Simulation summary

Calculations on triclinic Ti-Ta-Cr-Mo compound Ti4Ta4CrMo (P-1, No. 2) with hybrid DFT (HSE06) yield a N(E) within ~0.2 eV of EF of 0.837 states/eV per atom.
With SCAN, we obtain for tetragonal Ga2SbS4 (I4/m, No. 87) a N(E) within ~0.2 eV of EF of 0.652 states/eV per atom.
With DFT-PBEsol, we obtain for tetragonal Cd-Sc-Ag compound CdSc2Ag (P4/mmm, No. 123) (at the lattice parameters of CdY2Ag) a N(E) within ~0.2 eV of EF of 1.086 states/eV per atom and an average band velocity magnitude at EF of 2.815 10⁵ m/s.
Calculations on Sc4TiN4 (I4/m) with DFT-PBEsol yield a N(E) within ~0.2 eV of EF of 0.372 states/eV per atom, an isotropic shear modulus μ (Hill approximation) of 128.6 GPa, a Hill-averaged Young's modulus of 311.4 GPa, a C11 of 354.3 GPa, a C12 of 85.53 GPa and a C13 of 93.54 GPa.
With optB88-vdW, we obtain for cubic Ti-Cu-Zn-In compound TiCuZnIn (F-43m, No. 216) (remark: doubtful: the average over energy may be far from the value at the Fermi level itself, and can even change the other way) a N(E) within ~0.2 eV of EF of 0.667 states/eV per atom.
Calculations on rhombohedral Au2CuSb2Sn (R3m, No. 160) with DFT-PBEsol yield a N(E) within ~0.2 eV of EF of 0.343 states/eV per atom.
With rev-vdW-DF2, we obtain for Sc3Te2Se (P-3m1) (-3% uniaxial strain along [0001]) a N(E) within ~0.2 eV of EF of 0.746 states/eV per atom, an E_strain of 3.595 meV atom⁻¹ and a stress along the uniaxial loading direction (positive for tension) of -1.611 GPa.
With r²SCAN-L, we obtain for Heusler HfPd2In a N(E) within ~0.2 eV of EF of 0.589 states/eV per atom and an average band velocity magnitude at EF of 4.600 10⁵ m/s.
Calculations on tetragonal strontium silver lead sulfide (SrAg2PbS4) (I-42m, No. 121) (uniaxial ε_[100] = +1.5%, ε⊥ = 0) with r²SCAN+SOC yield a N(E) within ~0.2 eV of EF of 0.566 states/eV per atom.
With DFT (r2SCAN), we obtain for tetragonal calcium platinum nitride (CaPtN) (P42/mmc, No. 131) (ε_biax = +3% in the (110) plane) a N(E) within ~0.2 eV of EF of 0.282 states/eV per atom, an E_strain of 10.09 meV atom⁻¹ and an average in-plane normal stress (+ tensile, − compressive) of 3.097 GPa.
With DFT (r2SCAN), we obtain for tetragonal Pd-Au-In compound Pd2AuIn (P4/mmm, No. 123) a N(E) within ~0.2 eV of EF of 0.169 states/eV per atom, an average band velocity magnitude at EF of 6.232 10⁵ m/s, an isotropic shear modulus μ (Hill approximation) of 56.57 GPa, a Hill-averaged Young's modulus of 151.3 GPa, a C11 of 211.0 GPa and a C12 of 120.9 GPa.
With DFT (r2SCAN), we obtain for hexagonal indium bismuth oxide (InBiO2) (P63/mmc, No. 194) (ε_biax = -3.6% in the (11-20) plane) a N(E) within ~0.2 eV of EF of 0.136 states/eV per atom and an average in-plane normal stress (+ tensile, − compressive) of -8.942 GPa.
With DFT (r2SCAN), we obtain for rhombohedral lead rhodium fluoride (PbRhF6) (R-3, No. 148) a N(E) within ~0.2 eV of EF of 0.696 states/eV per atom, a spin polarization near the Fermi level of -98.74 % and a largest single-site spin moment (m_max) of 0.568 μB.
With DFT (LDA), we obtain for tetragonal Mg-Ga-Sn compound Mg2GaSn (I4/mmm, No. 139) a N(E) within ~0.2 eV of EF of 0.421 states/eV per atom and an average band velocity magnitude at EF of 11.91 10⁵ m/s.
With hybrid DFT (HSE06), we obtain for rhombohedral Au-Ag-Zn compound Au2AgZn (R-3m, No. 166) (at the lattice parameters of Au2AgAl) a N(E) within ~0.2 eV of EF of 0.216 states/eV per atom and an average band velocity magnitude at EF of 13.40 10⁵ m/s.
Calculations on trigonal Nb2CuCS2 (P3m1, No. 156) (ε_biax = -1% in the (11-20) plane) with DFT (r2SCAN) yield a N(E) within ~0.2 eV of EF of 0.242 states/eV per atom, an E_strain of 3.035 meV atom⁻¹ and an average in-plane normal stress (+ tensile, − compressive) of -3.318 GPa.